Calculations on the (001) surface of Pb3SSe2 (Immm) (19.6 Å film) with PBE yield a mean nearest-neighbour distance of 2.964 angstrom, a slab thickness d between the centres of the outermost atoms of 17.36 angstrom and a separation of the closest pair of atoms of 2.815 angstrom.